[r2SCAN+rVV10] amorphous HfO2 with 6.7 OH per nm², reaction [C3H7O]* + Hf(NMe2)4 → NMe2* + [C3H7O]Hf(NMe2)3 (Hf(NMe2)4 = tetrakis(dimethylamido)hafnium) at a full inhibitor layer of isopropanol (bound by iPrOH + OH* → C3H7O* + H2O; 5.0 per nm²), less one molecule per cell,, 1.19 nm² cell (remark: an unconfirmed saddle; one patch of a glass that a learned potential made): Bader charge of the reacting O atom at the transition state = -1.24 e, Bader charge of the reacting N atom at the transition state = -1.25 e
[r2SCAN+rVV10] amorphous SiO2 with 4.1 OH/nm², reaction [C2H3O2]* + CoCp(CO)2 → [C2H3O2]Co(C5H5)(CO)* + CO (CoCp(CO)2 = dicarbonyl(cyclopentadienyl)cobalt) at a full inhibitor layer of acetic acid (bound by AcOH + OH* → C2H3O2* + H2O; 3.4 per nm²), lateral cell area: 1.45 nm² (remark: an unconfirmed saddle; one patch of a glass that a learned potential made; the slab has a lower form): Bader charge of the reacting O atom at the transition state = -1.23 e, Bader charge of the reacting Co atom at the transition state = 0.83 e, Bader charge of the reacting C atom at the transition state = 1.01 e
[r2SCAN+rVV10] amorphous Al2O3 with 7.2 OH per nm², reaction O-H* + InCp → O-In* + CpH (InCp = (cyclopentadienyl)indium) at a full inhibitor layer of aniline (bound by aniline + OH* → C6H6N* + H2O; 4.5 per nm²), less one molecule per cell,, 1.11 nm² cell (remark: one patch of a glass that a learned potential made; the slab has a lower form): Bader charge of the reacting O atom at the transition state = -1.58 e, Bader charge of the reacting H atom at the transition state = 0.48 e, Bader charge of the reacting In atom at the transition state = 0.73 e, Bader charge of the reacting C atom at the transition state = -0.24 e